Relaxed structures from a DFT study of La on Al's site next to Si on Al's site in Al2O3 (R-3c)

They can include metastable forms, forms that only their symmetry keeps from distorting, and reference structures, such as a clean host or a free molecule. Many lattices were held, and may come from another functional. Learned potentials proposed many of the starting structures, and made any amorphous part.

A supercell with the defect (74 Al, 1 La, 114 O and 1 Si atoms, net moment 1 μB), relaxed in HSE06:
190
Lattice="4.7596 10.9917 -4.3321 7.1393 -9.6178 -4.3321 -11.8989 -1.374 -4.3321" pbc="T T T"
Al -0.003 -0.001 -11.11
Al 0.002 -2.747 -10.601
Al -2.377 1.363 -10.621
Al 2.387 1.371 -10.601
O -3.111 -5.383 -9.754
O -0.918 -4.133 -9.781
O -3.103 -2.87 -9.774
O 1.651 -2.851 -9.759
O -0.714 -1.254 -9.794
O 4.041 -1.253 -9.751
O -3.311 -0.016 -9.79
O 1.48 -0.004 -9.769
O 6.223 0.01 -9.755
O -0.694 1.291 -9.817
O -3.115 2.853 -9.767
O -3.136 5.369 -9.75
O 4.026 1.265 -9.74
O 1.66 2.837 -9.745
O -0.937 4.112 -9.749
Al -4.756 -5.499 -8.91
Al -0.005 -5.477 -8.908
Al -2.375 -1.401 -8.907
Al 2.402 -1.379 -8.91
Al 7.137 -1.376 -8.915
Al 0.018 2.746 -8.938
Al -4.775 2.768 -8.925
Al 4.745 2.752 -8.893
Al -2.434 6.861 -8.909
Al -4.785 -0.041 -8.482
Al 0.067 0.003 -8.505
Al -2.41 4.157 -8.463
Al -4.757 -8.243 -8.429
Al -2.373 -4.116 -8.435
Al 2.387 -4.113 -8.424
Al 4.766 0.007 -8.418
Al 9.52 -0.004 -8.428
Al 2.366 4.087 -8.417
Al -4.767 8.253 -8.421
O -1.634 0.023 -7.833
O -1.568 -2.65 -7.678
O -3.909 -1.416 -7.679
O -3.981 1.49 -7.66
O -3.833 -9.621 -7.601
O -6.412 -8.36 -7.599
O -1.671 -8.346 -7.575
O -4.039 -6.769 -7.576
O 0.705 -6.737 -7.565
O -6.224 -5.512 -7.594
O -1.471 -5.487 -7.572
O -4.045 -4.259 -7.605
O 0.739 -4.241 -7.595
O 5.505 -4.22 -7.585
O -6.43 -2.641 -7.595
O 3.131 -2.627 -7.597
O 7.876 -2.636 -7.594
O 0.961 -1.365 -7.619
O 5.689 -1.374 -7.594
O 10.443 -1.376 -7.602
O -6.398 -0.101 -7.576
O 3.126 -0.107 -7.581
O 7.868 -0.117 -7.602
O 0.727 1.478 -7.581
O 5.488 1.491 -7.583
O 10.248 1.486 -7.608
O -6.192 2.745 -7.58
O -1.501 2.721 -7.646
O 3.301 2.745 -7.572
O 8.062 2.743 -7.592
O -4.035 4.01 -7.593
O 0.701 3.972 -7.575
O 5.479 4.016 -7.562
O -6.411 5.608 -7.594
O -1.67 5.59 -7.573
O 3.099 5.594 -7.579
O -3.848 6.871 -7.588
O -6.413 8.131 -7.601
O -1.673 8.124 -7.572
O -4.03 9.733 -7.577
O 3.295 -5.45 -7.536
O 0.906 6.822 -7.532
Si -2.369 1.379 -7.085
Al -7.143 -6.881 -6.76
Al -4.802 -2.791 -6.779
Al 0.057 -2.753 -6.789
Al 7.142 1.368 -6.763
Al -2.394 -6.866 -6.733
Al 2.359 -6.827 -6.706
Al 4.772 -2.745 -6.742
Al 9.525 -2.747 -6.746
Al -7.133 1.391 -6.728
Al 2.398 1.365 -6.73
Al -4.764 5.499 -6.739
Al -0.02 5.461 -6.722
Al 4.753 5.5 -6.732
Al -2.391 9.616 -6.721
Al -4.782 -5.501 -6.256
Al -0.016 -5.486 -6.257
Al 4.765 -5.501 -6.25
Al -7.137 -1.363 -6.26
Al 2.399 -1.385 -6.254
Al 7.144 -1.378 -6.27
Al -9.53 2.754 -6.253
Al 4.771 2.756 -6.252
Al -2.38 6.875 -6.259
Al 7.129 6.873 -6.267
Al 2.38 -9.571 -6.212
Al 0.023 2.711 -6.205
Al -4.738 2.768 -6.195
Al 2.352 6.857 -6.249
La -2.399 -1.242 -5.755
O 6.387 0.111 -5.455
O 4.034 -9.738 -5.415
O 1.624 -8.121 -5.366
O 6.406 -8.144 -5.435
O -0.932 -6.864 -5.404
O 3.832 -6.848 -5.384
O -3.131 -5.674 -5.399
O 1.632 -5.613 -5.4
O 6.42 -5.612 -5.415
O -5.61 -4.064 -5.436
O -0.741 -3.98 -5.429
O 4.067 -4.017 -5.407
O -3.506 -3.085 -5.392
O 1.57 -2.83 -5.445
O -8.071 -2.735 -5.411
O 6.226 -2.746 -5.423
O -10.243 -1.486 -5.395
O -5.492 -1.495 -5.411
O -0.282 -1.467 -5.397
O 4.045 -1.491 -5.421
O -7.878 0.118 -5.411
O 1.746 0.138 -5.397
O -10.443 1.377 -5.412
O -5.77 1.433 -5.393
O 3.872 1.392 -5.404
O 1.683 2.64 -5.406
O 6.416 2.64 -5.419
O -7.902 2.663 -5.405
O -3.137 2.809 -5.362
O -0.721 4.225 -5.42
O 4.036 4.24 -5.408
O -5.497 4.256 -5.416
O -3.309 5.537 -5.41
O 1.46 5.48 -5.404
O 6.206 5.504 -5.419
O -0.732 6.751 -5.413
O 4.018 6.768 -5.44
O 1.652 8.354 -5.431
O 6.415 8.35 -5.411
O 3.832 9.612 -5.433
O -0.824 1.379 -5.309
O -3.474 0.472 -5.221
Al 4.757 -8.237 -4.591
Al 2.424 -4.156 -4.58
Al -9.525 0.001 -4.577
Al 4.759 -0.01 -4.581
Al 2.392 4.127 -4.563
Al -2.371 4.194 -4.556
Al 4.76 8.24 -4.584
Al -2.385 -4.217 -4.55
Al -4.95 0.04 -4.471
Al 0.134 0.058 -4.51
Al 2.366 -6.88 -4.079
Al -4.81 -2.83 -4.084
Al 4.76 -2.758 -4.1
Al 0.092 -2.747 -4.1
Al -7.196 1.428 -4.085
Al 2.436 1.395 -4.08
Al -2.451 1.492 -4.142
Al 0.017 5.497 -4.088
Al 4.763 5.494 -4.085
O -1.664 -2.819 -3.346
O -4.039 -1.295 -3.286
O -1.486 -0.028 -3.327
O 3.111 5.387 -3.258
O 3.102 -5.391 -3.249
O 0.927 -4.129 -3.245
O 3.121 -2.867 -3.238
O 0.772 -1.257 -3.193
O -6.277 0.025 -3.219
O 3.324 0.007 -3.239
O 0.784 1.262 -3.205
O -1.654 2.886 -3.226
O 3.126 2.875 -3.239
O 0.927 4.116 -3.247
O -4.081 1.309 -3.112
Al -2.393 -1.367 -2.401
Al 2.409 -1.374 -2.388
Al -0.001 2.745 -2.406
Al 0.016 -0.014 -1.909
